Computed values

Calculations on MgCd4S5 (No. 82) with PET-OMAD-S+D3(BJ) (machine-learned potential) yield an enthalpy of formation of -0.83 eV atom⁻¹.